Computed values

Task: estimate the ωB97X result for AuCs₂I (Fm3̄m).
Answer: calculated smallest direct gap 7.561 eV